[r2SCAN] Y15ThO24 [R-3, #148]: average volume per atom = 15.1 Å^3/atom